{"formula": "LaPt", "case": "(110)-cut slab, about 13 Å thick, with gadolinium in place of the outermost lanthanum", "xc": "PBEsol+U", "magnetization M [Bohr magnetons per atom]": 1.21}